{"formula": "rhombohedral Ba24O32PbSr7", "sg": "R3m, rhombohedral", "xc": "DFT (r2SCAN)", "formation energy from the elements [eV atom⁻¹]": -2.7}
{"formula": "orthorhombic Ga2O5Zr", "sg": "Cmcm, orthorhombic", "xc": "a search for hops corrected in HSE06 (with a learned potential, which alone relaxed some or all structures)", "remark": "here with no correction for the supercell's size", "HSE06 migration barrier of interstitial Cu along the lowest-energy path [eV]": 0.691}
{"formula": "SbAs2TeSe2", "sg": "P-3m1", "xc": "r2SCAN+D4", "crystal density [g/cm³]": 5.91, "electronic DOS g(EF) [per eV per atom]": 0.023}
{"formula": "CsZn4P3", "sg": "P4/mmm", "case": "start: r²SCAN, carriers: electrons", "xc": "G₀W₀@r2SCAN, with spin-orbit coupling where it matters, averaged at 300 K, over all directions", "⟨me*⟩ (G₀W₀) [m₀]": 0.26}
{"formula": "triclinic Ca16Ge15O48Ti", "sg": "P-1, triclinic", "xc": "r2SCANh", "theoretical fundamental gap including spin–orbit effects [eV]": 4.07, "crystal density [g/cm³]": 5.13, "signed distance to the hull of all other phases (positive above) [meV/atom]": 58}
{"formula": "Pd5B", "sg": "P21/c", "case": "(12-1) surface", "xc": "RPBE", "surface energy σ [J/m2]": 1.2}
{"formula": "Ba3P6O6N8", "sg": "P-3", "case": "neutral Ba vacancy, Ba-rich", "xc": "DFT (r2SCAN)", "formation energy E_f [eV]": 9.1}
{"formula": "rhombohedral GeO3Ti", "sg": "R-3, rhombohedral", "xc": "DFT (r2SCAN)", "electron DOS mass [m₀]": 7.80, "hole density-of-states effective mass [m₀]": 0.62, "smallest splitting between the lowest and next conduction bands near the conduction band minimum [eV]": 0.12, "minimum directional electron effective mass [m₀]": 1.80, "largest principal value of the conduction-band effective mass tensor [m₀]": 2.26, "abs(Ec↑ − Ec↓) [eV]": 0.00}